Computed values

compound	system	functional	result
the second transition state in the aqueous cleavage of the Hf-O bond of Hf(OH)3-OHf(OH)3 (a cluster model of HfO2) by NH3	3 further explicit waters, etchant at 1 mol/L, a path on which the metal first binds the new group; at this point: Hf-O breaks	ωB97M-V/SMD//B3LYP-D4	Hf-O Wiberg bond order (bond to the leaving group) 0.06; intrinsic atomic orbital charge on the central Hf 1.79 e; intrinsic atomic orbital charge on the leaving O -0.87 e
first intermediate in the aqueous cleavage of the Hf-O bond of HfF3-OSi(OH)3 (a cluster model of a silicate of Hf) by H3PO4	3 further explicit waters, etchant at 1 mol/L, a path on which the metal first binds the new group; at this point: with the bond whole and a new group other than water on the metal	ωB97M-V/SMD//B3LYP-D4	Hf-O Wiberg bond order (bond to the leaving group) 0.72; intrinsic atomic orbital charge on the central Hf 1.89 e; intrinsic atomic orbital charge on the leaving O -0.97 e
first intermediate in the cleavage of the Hf–O bond of the HfO2 cluster model Hf(OH)3-OHf(OH)3 by HF2⁻ in water	2 further explicit waters, etchant at 1 mol/L, a path on which the metal first binds the new group; at this point: with the bond whole and a new group other than water on the metal	ωB97M-V/SMD//B3LYP-D4	Hf-O Wiberg bond order (bond to the leaving group) 0.78; intrinsic atomic orbital charge on the central Hf 1.72 e; intrinsic atomic orbital charge on the leaving O -0.88 e; Hf-F Wiberg bond order (new bond) 0.58
the first transition state in the aqueous cleavage of the Hf-O bond of Hf(OH)3-OHf(OH)3 (a cluster model of HfO2) by HF	3 further explicit waters, etchant at 1 mol/L, a path on which the metal first binds the new group; at this point: Hf-F forms	ωB97M-V/SMD//B3LYP-D4	Hf-O Wiberg bond order (bond to the leaving group) 0.52; intrinsic atomic orbital charge on the central Hf 1.79 e; intrinsic atomic orbital charge on the leaving O -0.81 e; Hf-F Wiberg bond order (forming bond) 0.09
Hf(OH)3-OHf(OH)3 cluster model of HfO2 at the first transition state of hafnium–oxygen bond scission by H2PO4⁻ in water	3 further explicit waters, etchant at 1 mol/L, a path on which the metal first binds the new group; at this point: Hf-O forms	ωB97M-V/SMD//B3LYP-D4	Hf-O Wiberg bond order (bond to the leaving group) 0.90; intrinsic atomic orbital charge on the central Hf 1.75 e; intrinsic atomic orbital charge on the leaving O -0.85 e; Hf-O Wiberg bond order (forming bond) 0.12
second intermediate in the aqueous cleavage of the Hf-O bond of Hf(OH)3-OZr(OH)3 (a cluster model of doped or mixed HfO2) by H3PO4	3 further explicit waters, etchant at 1 mol/L, a path on which the metal first binds the new group; at this point: with the bond whole and a new group other than water on the metal	ωB97M-V/SMD//B3LYP-D4	Hf-O Wiberg bond order (bond to the leaving group) 0.43; intrinsic atomic orbital charge on the central Hf 1.73 e; intrinsic atomic orbital charge on the leaving O -0.80 e
third transition state in the aqueous cleavage of the Hf-O bond of Hf(OH)3-OTi(OH)3 (a cluster model of doped or mixed HfO2) by HCl	3 further explicit waters, etchant at 1 mol/L, its parts already together, a path on which the metal first binds the new group; at this point: Hf-O breaks	ωB97M-V/SMD//B3LYP-D4	Hf-O Wiberg bond order (bond to the leaving group) 0.06; intrinsic atomic orbital charge on the central Hf 1.71 e; intrinsic atomic orbital charge on the leaving O -0.79 e
second transition state of Hf-O bond breaking during aqueous etching of HfO2 with HCl (modeled by the Hf(OH)3-OHf(OH)3 cluster)	3 further explicit waters, etchant at 1 mol/L, its parts already together, a path on which the metal first binds the new group; at this point: Hf-O breaks	ωB97M-V/SMD//B3LYP-D4	Hf-O Wiberg bond order (bond to the leaving group) 0.08; intrinsic atomic orbital charge on the central Hf 1.68 e; intrinsic atomic orbital charge on the leaving O -0.85 e
transition state in the aqueous cleavage of the Hf-O bond of Hf(OH)3-OHf(OH)3 (a cluster model of HfO2) by OH⁻	3 further explicit waters, etchant at 1 mol/L, hydrolysis; at this point: Hf-O breaks	ωB97M-V/SMD//B3LYP-D4	Hf-O Wiberg bond order (bond to the leaving group) 0.06; intrinsic atomic orbital charge on the central Hf 1.74 e; intrinsic atomic orbital charge on the leaving O -0.90 e